First-principles data

Within r2SCAN, Sr3Ta2TiO9 [P-3m1] is found to have a lattice constant a of 5.650 Å and a lattice constant c of 6.923 Å. Substitutional silver on the mercury site (Ag(Hg)) (next to 1 Se and 3 Te) in Cd4 Hg2 Se3 Te3 [P3m1, #156] (on 1 of 6 sublattice sites) was studied in r2SCAN, where its lattice constant a equals 4.467 Å, its lattice constant c equals 22.03 Å, its mean distance from the doped site to its 4 nearest neighbours equals 2.704 Å and its change in volume per atom equals -0.994 %. Nb2Mo2S7Se [Pm] was studied in r2SCAN+D3(BJ), where its lattice constant a equals 5.677 Å, its lattice constant b equals 3.277 Å and its lattice constant c equals 12.26 Å. Within r2SCAN, F substituting for O (site 1 of 3) in SrCaAl4O8 [Imm2] (1 in 24) is found to have a lattice constant a of 8.049 Å, a lattice constant b of 8.977 Å, a lattice constant c of 5.019 Å, a mean distance from the doped site to its 2 nearest neighbours of 1.845 Å and a change in volume per atom of 1.971 %.